DFT results

Task: estimate the a learned potential, on slabs that it relaxed and DFT didn't result for NdMnO4 (space group P21/c, no. 14).
Answer: mean surface energy γ of the equilibrium morphology (slabs relaxed by ML force field, not by DFT) 0.77 J m⁻², percentage area of the dominant form in the equilibrium habit, from slabs optimised with a machine-learned interatomic potential and not DFT 42 %, Wulff shape flatness (MLIP-relaxed slabs, no DFT relaxation) 1.09, equilibrium crystal shape (ECS) elongation from MLFF-relaxed slabs without DFT relaxation 1.37 and Wulff shape sphericity (MLIP-relaxed slabs, no DFT relaxation) 0.89

Task: estimate the a learned potential, on slabs that it relaxed and DFT didn't result for TaFe2B2 (space group Cmmm, no. 65).
Answer: mean surface energy γ of the equilibrium morphology (slabs relaxed by ML force field, not by DFT) 3.155 J m⁻², percentage area of the dominant form in the equilibrium habit, from slabs optimised with a machine-learned interatomic potential and not DFT 28 %, Wulff shape flatness (MLIP-relaxed slabs, no DFT relaxation) 1.11, equilibrium crystal shape (ECS) elongation from MLFF-relaxed slabs without DFT relaxation 1.05 and Wulff shape sphericity (MLIP-relaxed slabs, no DFT relaxation) 0.96

Task: estimate the a learned potential, on slabs that it relaxed and DFT didn't result for PdAsS (space group P213, no. 198).
Answer: mean surface energy γ of the equilibrium morphology (slabs relaxed by ML force field, not by DFT) 0.762 J m⁻², percentage area of the dominant form in the equilibrium habit, from slabs optimised with a machine-learned interatomic potential and not DFT 96 %, Wulff shape flatness (MLIP-relaxed slabs, no DFT relaxation) 1, equilibrium crystal shape (ECS) elongation from MLFF-relaxed slabs without DFT relaxation 1 and Wulff shape sphericity (MLIP-relaxed slabs, no DFT relaxation) 0.82

Task: estimate the a learned potential, on slabs that it relaxed and DFT didn't result for TlAs (space group P63mc, no. 186).
Answer: mean surface energy γ of the equilibrium morphology (slabs relaxed by ML force field, not by DFT) 0.488 J m⁻², percentage area of the dominant form in the equilibrium habit, from slabs optimised with a machine-learned interatomic potential and not DFT 28 %, Wulff shape flatness (MLIP-relaxed slabs, no DFT relaxation) 1, equilibrium crystal shape (ECS) elongation from MLFF-relaxed slabs without DFT relaxation 1.26 and Wulff shape sphericity (MLIP-relaxed slabs, no DFT relaxation) 0.95

Task: estimate the a learned potential, on slabs that it relaxed and DFT didn't result for double perovskite Ba2MgOsO6.
Answer: mean surface energy γ of the equilibrium morphology (slabs relaxed by ML force field, not by DFT) 1.234 J m⁻², percentage area of the dominant form in the equilibrium habit, from slabs optimised with a machine-learned interatomic potential and not DFT 55 %, Wulff shape flatness (MLIP-relaxed slabs, no DFT relaxation) 1, equilibrium crystal shape (ECS) elongation from MLFF-relaxed slabs without DFT relaxation 1 and Wulff shape sphericity (MLIP-relaxed slabs, no DFT relaxation) 0.96

Q: What does a learned potential, on slabs that it relaxed and DFT didn't give for Cu2CdSiTe2Se2 (space group Fmm2, no. 42)?
A: The mean surface energy γ of the equilibrium morphology (slabs relaxed by ML force field, not by DFT) is 0.51 J m⁻², the percentage area of the dominant form in the equilibrium habit, from slabs optimised with a machine-learned interatomic potential and not DFT is 41 %, the Wulff shape flatness (MLIP-relaxed slabs, no DFT relaxation) is 1.299, the equilibrium crystal shape (ECS) elongation from MLFF-relaxed slabs without DFT relaxation is 1.08 and the Wulff shape sphericity (MLIP-relaxed slabs, no DFT relaxation) is 0.94.

Q: What does a learned potential, on slabs that it relaxed and DFT didn't give for tau-boride Hf2Co21B6?
A: The mean surface energy γ of the equilibrium morphology (slabs relaxed by ML force field, not by DFT) is 2.99 J m⁻², the percentage area of the dominant form in the equilibrium habit, from slabs optimised with a machine-learned interatomic potential and not DFT is 27 %, the Wulff shape flatness (MLIP-relaxed slabs, no DFT relaxation) is 1, the equilibrium crystal shape (ECS) elongation from MLFF-relaxed slabs without DFT relaxation is 1 and the Wulff shape sphericity (MLIP-relaxed slabs, no DFT relaxation) is 0.98.

Q: What does a learned potential, on slabs that it relaxed and DFT didn't give for NiWO4 (space group P2/c)?
A: The mean surface energy γ of the equilibrium morphology (slabs relaxed by ML force field, not by DFT) is 1.05 J m⁻², the percentage area of the dominant form in the equilibrium habit, from slabs optimised with a machine-learned interatomic potential and not DFT is 29 %, the Wulff shape flatness (MLIP-relaxed slabs, no DFT relaxation) is 1.22, the equilibrium crystal shape (ECS) elongation from MLFF-relaxed slabs without DFT relaxation is 1.124 and the Wulff shape sphericity (MLIP-relaxed slabs, no DFT relaxation) is 0.92.

Task: estimate the a learned potential, on slabs that it relaxed and DFT didn't result for GdFeO3-type YVO3.
Answer: mean surface energy γ of the equilibrium morphology (slabs relaxed by ML force field, not by DFT) 1.77 J m⁻², percentage area of the dominant form in the equilibrium habit, from slabs optimised with a machine-learned interatomic potential and not DFT 56 %, Wulff shape flatness (MLIP-relaxed slabs, no DFT relaxation) 1.01, equilibrium crystal shape (ECS) elongation from MLFF-relaxed slabs without DFT relaxation 1.04 and Wulff shape sphericity (MLIP-relaxed slabs, no DFT relaxation) 0.94

Q: What does a learned potential, on slabs that it relaxed and DFT didn't give for Sc3Cu4Ge4 (space group Immm, no. 71)?
A: The mean surface energy γ of the equilibrium morphology (slabs relaxed by ML force field, not by DFT) is 1.65 J m⁻², the percentage area of the dominant form in the equilibrium habit, from slabs optimised with a machine-learned interatomic potential and not DFT is 39 %, the Wulff shape flatness (MLIP-relaxed slabs, no DFT relaxation) is 1.124, the equilibrium crystal shape (ECS) elongation from MLFF-relaxed slabs without DFT relaxation is 1.02 and the Wulff shape sphericity (MLIP-relaxed slabs, no DFT relaxation) is 0.95.

Q: What does a learned potential, on slabs that it relaxed and DFT didn't give for Cu2NiO3 (space group Pmmn, no. 59)?
A: The mean surface energy γ of the equilibrium morphology (slabs relaxed by ML force field, not by DFT) is 1.20 J m⁻², the percentage area of the dominant form in the equilibrium habit, from slabs optimised with a machine-learned interatomic potential and not DFT is 35 %, the Wulff shape flatness (MLIP-relaxed slabs, no DFT relaxation) is 1.463, the equilibrium crystal shape (ECS) elongation from MLFF-relaxed slabs without DFT relaxation is 1.05 and the Wulff shape sphericity (MLIP-relaxed slabs, no DFT relaxation) is 0.88.

Task: estimate the a learned potential, on slabs that it relaxed and DFT didn't result for Ta4AlGe (space group I422) (face: (1 1 0)).
Answer: mean surface energy γ of the equilibrium morphology (slabs relaxed by ML force field, not by DFT) 2.73 J m⁻², percentage area of the dominant form in the equilibrium habit, from slabs optimised with a machine-learned interatomic potential and not DFT 38 %, Wulff shape flatness (MLIP-relaxed slabs, no DFT relaxation) 1.11, equilibrium crystal shape (ECS) elongation from MLFF-relaxed slabs without DFT relaxation 1, Wulff shape sphericity (MLIP-relaxed slabs, no DFT relaxation) 0.97 and relative area of the {110} form in the equilibrium morphology (slabs optimised with a machine-learning force field, not by DFT) 0.00 %

Q: What does a learned potential, on slabs that it relaxed and DFT didn't give for Lu2FeC4 (space group Ibam)?
A: The mean surface energy γ of the equilibrium morphology (slabs relaxed by ML force field, not by DFT) is 1.75 J m⁻², the percentage area of the dominant form in the equilibrium habit, from slabs optimised with a machine-learned interatomic potential and not DFT is 39 %, the Wulff shape flatness (MLIP-relaxed slabs, no DFT relaxation) is 1.26, the equilibrium crystal shape (ECS) elongation from MLFF-relaxed slabs without DFT relaxation is 1.38 and the Wulff shape sphericity (MLIP-relaxed slabs, no DFT relaxation) is 0.88.

Q: What does a learned potential, on slabs that it relaxed and DFT didn't give for Hf2CoCuGe2 (space group P3m1, no. 156)?
A: The mean surface energy γ of the equilibrium morphology (slabs relaxed by ML force field, not by DFT) is 2.243 J m⁻², the percentage area of the dominant form in the equilibrium habit, from slabs optimised with a machine-learned interatomic potential and not DFT is 18 %, the Wulff shape flatness (MLIP-relaxed slabs, no DFT relaxation) is 1.11, the equilibrium crystal shape (ECS) elongation from MLFF-relaxed slabs without DFT relaxation is 1 and the Wulff shape sphericity (MLIP-relaxed slabs, no DFT relaxation) is 0.97.

Task: estimate the a learned potential, on slabs that it relaxed and DFT didn't result for orthorhombic LaYO3 (space group Pnma).
Answer: mean surface energy γ of the equilibrium morphology (slabs relaxed by ML force field, not by DFT) 1.32 J m⁻², percentage area of the dominant form in the equilibrium habit, from slabs optimised with a machine-learned interatomic potential and not DFT 60 %, Wulff shape flatness (MLIP-relaxed slabs, no DFT relaxation) 1.01, equilibrium crystal shape (ECS) elongation from MLFF-relaxed slabs without DFT relaxation 1.03 and Wulff shape sphericity (MLIP-relaxed slabs, no DFT relaxation) 0.93

Task: estimate the a learned potential, on slabs that it relaxed and DFT didn't result for Y4C5 (space group Pbam).
Answer: mean surface energy γ of the equilibrium morphology (slabs relaxed by ML force field, not by DFT) 1.41 J m⁻², percentage area of the dominant form in the equilibrium habit, from slabs optimised with a machine-learned interatomic potential and not DFT 34 %, Wulff shape flatness (MLIP-relaxed slabs, no DFT relaxation) 1.29, equilibrium crystal shape (ECS) elongation from MLFF-relaxed slabs without DFT relaxation 1.12 and Wulff shape sphericity (MLIP-relaxed slabs, no DFT relaxation) 0.92

Task: estimate the a learned potential, on slabs that it relaxed and DFT didn't result for ilmenite-type NiMnO3 (space group R-3).
Answer: mean surface energy γ of the equilibrium morphology (slabs relaxed by ML force field, not by DFT) 1.53 J m⁻², percentage area of the dominant form in the equilibrium habit, from slabs optimised with a machine-learned interatomic potential and not DFT 41 %, Wulff shape flatness (MLIP-relaxed slabs, no DFT relaxation) 1.43, equilibrium crystal shape (ECS) elongation from MLFF-relaxed slabs without DFT relaxation 1 and Wulff shape sphericity (MLIP-relaxed slabs, no DFT relaxation) 0.92

Task: estimate the a learned potential, on slabs that it relaxed and DFT didn't result for Ba5Ga6O14 (space group Cmc21, no. 36).
Answer: mean surface energy γ of the equilibrium morphology (slabs relaxed by ML force field, not by DFT) 0.92 J m⁻², percentage area of the dominant form in the equilibrium habit, from slabs optimised with a machine-learned interatomic potential and not DFT 61 %, Wulff shape flatness (MLIP-relaxed slabs, no DFT relaxation) 1, equilibrium crystal shape (ECS) elongation from MLFF-relaxed slabs without DFT relaxation 1.01 and Wulff shape sphericity (MLIP-relaxed slabs, no DFT relaxation) 0.926

Task: estimate the a learned potential, on slabs that it relaxed and DFT didn't result for K2SrNb2O7 (space group I4/mmm) (face: (0 0 1)).
Answer: mean surface energy γ of the equilibrium morphology (slabs relaxed by ML force field, not by DFT) 0.55 J m⁻², percentage area of the dominant form in the equilibrium habit, from slabs optimised with a machine-learned interatomic potential and not DFT 61 %, Wulff shape flatness (MLIP-relaxed slabs, no DFT relaxation) 2.86, equilibrium crystal shape (ECS) elongation from MLFF-relaxed slabs without DFT relaxation 1, Wulff shape sphericity (MLIP-relaxed slabs, no DFT relaxation) 0.74 and relative area of the {001} form in the equilibrium morphology (slabs optimised with a machine-learning force field, not by DFT) 61.4 %

Q: What does a learned potential, on slabs that it relaxed and DFT didn't give for Ba3Bi2O (space group Cmcm, no. 63)?
A: The mean surface energy γ of the equilibrium morphology (slabs relaxed by ML force field, not by DFT) is 0.508 J m⁻², the percentage area of the dominant form in the equilibrium habit, from slabs optimised with a machine-learned interatomic potential and not DFT is 24 %, the Wulff shape flatness (MLIP-relaxed slabs, no DFT relaxation) is 1.23, the equilibrium crystal shape (ECS) elongation from MLFF-relaxed slabs without DFT relaxation is 1 and the Wulff shape sphericity (MLIP-relaxed slabs, no DFT relaxation) is 0.96.

Task: estimate the a learned potential, on slabs that it relaxed and DFT didn't result for CeSmSi (space group I4/mmm) (face: (0 0 1)).
Answer: mean surface energy γ of the equilibrium morphology (slabs relaxed by ML force field, not by DFT) 1.13 J m⁻², percentage area of the dominant form in the equilibrium habit, from slabs optimised with a machine-learned interatomic potential and not DFT 21 %, Wulff shape flatness (MLIP-relaxed slabs, no DFT relaxation) 1, equilibrium crystal shape (ECS) elongation from MLFF-relaxed slabs without DFT relaxation 1.01, Wulff shape sphericity (MLIP-relaxed slabs, no DFT relaxation) 0.96 and relative area of the {001} form in the equilibrium morphology (slabs optimised with a machine-learning force field, not by DFT) 21.2 %

Q: What does a learned potential, on slabs that it relaxed and DFT didn't give for CuNbO3F (space group P-1, no. 2)?
A: The mean surface energy γ of the equilibrium morphology (slabs relaxed by ML force field, not by DFT) is 0.81 J m⁻², the percentage area of the dominant form in the equilibrium habit, from slabs optimised with a machine-learned interatomic potential and not DFT is 33 %, the Wulff shape flatness (MLIP-relaxed slabs, no DFT relaxation) is 1.27, the equilibrium crystal shape (ECS) elongation from MLFF-relaxed slabs without DFT relaxation is 1.22 and the Wulff shape sphericity (MLIP-relaxed slabs, no DFT relaxation) is 0.898.

Task: estimate the a learned potential, on slabs that it relaxed and DFT didn't result for layered perovskite Sr2RuO4 (space group I4/mmm, no. 139) (face: (0 0 1)).
Answer: mean surface energy γ of the equilibrium morphology (slabs relaxed by ML force field, not by DFT) 1.09 J m⁻², percentage area of the dominant form in the equilibrium habit, from slabs optimised with a machine-learned interatomic potential and not DFT 41 %, Wulff shape flatness (MLIP-relaxed slabs, no DFT relaxation) 1.31, equilibrium crystal shape (ECS) elongation from MLFF-relaxed slabs without DFT relaxation 1, Wulff shape sphericity (MLIP-relaxed slabs, no DFT relaxation) 0.87 and relative area of the {001} form in the equilibrium morphology (slabs optimised with a machine-learning force field, not by DFT) 41.1 %

Task: estimate the a learned potential, on slabs that it relaxed and DFT didn't result for Ca2Cu2Sn3 (space group Cmcm, no. 63) (face: (0 1 1)).
Answer: mean surface energy γ of the equilibrium morphology (slabs relaxed by ML force field, not by DFT) 0.87 J m⁻², percentage area of the dominant form in the equilibrium habit, from slabs optimised with a machine-learned interatomic potential and not DFT 32 %, Wulff shape flatness (MLIP-relaxed slabs, no DFT relaxation) 1.016, equilibrium crystal shape (ECS) elongation from MLFF-relaxed slabs without DFT relaxation 1.08, Wulff shape sphericity (MLIP-relaxed slabs, no DFT relaxation) 0.96 and relative area of the {011} form in the equilibrium morphology (slabs optimised with a machine-learning force field, not by DFT) 0.00 %

Q: What does a learned potential, on slabs that it relaxed and DFT didn't give for Na3Fe5O9 (space group C2/c)?
A: The mean surface energy γ of the equilibrium morphology (slabs relaxed by ML force field, not by DFT) is 1.02 J m⁻², the percentage area of the dominant form in the equilibrium habit, from slabs optimised with a machine-learned interatomic potential and not DFT is 24 %, the Wulff shape flatness (MLIP-relaxed slabs, no DFT relaxation) is 1.34, the equilibrium crystal shape (ECS) elongation from MLFF-relaxed slabs without DFT relaxation is 1.16 and the Wulff shape sphericity (MLIP-relaxed slabs, no DFT relaxation) is 0.91.

Q: What does a learned potential, on slabs that it relaxed and DFT didn't give for AgTaWO6 (space group R3, no. 146)?
A: The mean surface energy γ of the equilibrium morphology (slabs relaxed by ML force field, not by DFT) is 1.00 J m⁻², the percentage area of the dominant form in the equilibrium habit, from slabs optimised with a machine-learned interatomic potential and not DFT is 43 %, the Wulff shape flatness (MLIP-relaxed slabs, no DFT relaxation) is 1.113, the equilibrium crystal shape (ECS) elongation from MLFF-relaxed slabs without DFT relaxation is 1 and the Wulff shape sphericity (MLIP-relaxed slabs, no DFT relaxation) is 0.94.

Task: estimate the a learned potential, on slabs that it relaxed and DFT didn't result for Mg6ZrS8 (space group Fm-3m, no. 225).
Answer: mean surface energy γ of the equilibrium morphology (slabs relaxed by ML force field, not by DFT) 0.62 J m⁻², percentage area of the dominant form in the equilibrium habit, from slabs optimised with a machine-learned interatomic potential and not DFT 97 %, Wulff shape flatness (MLIP-relaxed slabs, no DFT relaxation) 1, equilibrium crystal shape (ECS) elongation from MLFF-relaxed slabs without DFT relaxation 1 and Wulff shape sphericity (MLIP-relaxed slabs, no DFT relaxation) 0.81

Q: What does a learned potential, on slabs that it relaxed and DFT didn't give for V2AlB6 (space group P6/mmm, no. 191)?
A: The mean surface energy γ of the equilibrium morphology (slabs relaxed by ML force field, not by DFT) is 2.63 J m⁻², the percentage area of the dominant form in the equilibrium habit, from slabs optimised with a machine-learned interatomic potential and not DFT is 60 %, the Wulff shape flatness (MLIP-relaxed slabs, no DFT relaxation) is 1.095 and the Wulff shape sphericity (MLIP-relaxed slabs, no DFT relaxation) is 0.94.

Q: What does a learned potential, on slabs that it relaxed and DFT didn't give for NaScGe2O6 (space group C2/c)?
A: The mean surface energy γ of the equilibrium morphology (slabs relaxed by ML force field, not by DFT) is 1.09 J m⁻², the percentage area of the dominant form in the equilibrium habit, from slabs optimised with a machine-learned interatomic potential and not DFT is 52 %, the Wulff shape flatness (MLIP-relaxed slabs, no DFT relaxation) is 1.08, the equilibrium crystal shape (ECS) elongation from MLFF-relaxed slabs without DFT relaxation is 1.21 and the Wulff shape sphericity (MLIP-relaxed slabs, no DFT relaxation) is 0.87.

Task: estimate the a learned potential, on slabs that it relaxed and DFT didn't result for La5In3 (space group I4/mcm).
Answer: mean surface energy γ of the equilibrium morphology (slabs relaxed by ML force field, not by DFT) 1.01 J m⁻², percentage area of the dominant form in the equilibrium habit, from slabs optimised with a machine-learned interatomic potential and not DFT 36 %, Wulff shape flatness (MLIP-relaxed slabs, no DFT relaxation) 1.083, equilibrium crystal shape (ECS) elongation from MLFF-relaxed slabs without DFT relaxation 1 and Wulff shape sphericity (MLIP-relaxed slabs, no DFT relaxation) 0.98

Q: What does a learned potential, on slabs that it relaxed and DFT didn't give for PbNi2F9 (space group P321, no. 150) (face: (0 0 1))?
A: The mean surface energy γ of the equilibrium morphology (slabs relaxed by ML force field, not by DFT) is 0.61 J m⁻², the percentage area of the dominant form in the equilibrium habit, from slabs optimised with a machine-learned interatomic potential and not DFT is 52 %, the Wulff shape flatness (MLIP-relaxed slabs, no DFT relaxation) is 1, the equilibrium crystal shape (ECS) elongation from MLFF-relaxed slabs without DFT relaxation is 1.13, the Wulff shape sphericity (MLIP-relaxed slabs, no DFT relaxation) is 0.93 and the relative area of the {001} form in the equilibrium morphology (slabs optimised with a machine-learning force field, not by DFT) is 0.00 %.

Q: What does a learned potential, on slabs that it relaxed and DFT didn't give for bcc Ta?
A: The mean surface energy γ of the equilibrium morphology (slabs relaxed by ML force field, not by DFT) is 2.89 J m⁻², the percentage area of the dominant form in the equilibrium habit, from slabs optimised with a machine-learned interatomic potential and not DFT is 59 %, the Wulff shape flatness (MLIP-relaxed slabs, no DFT relaxation) is 1, the equilibrium crystal shape (ECS) elongation from MLFF-relaxed slabs without DFT relaxation is 1 and the Wulff shape sphericity (MLIP-relaxed slabs, no DFT relaxation) is 0.96.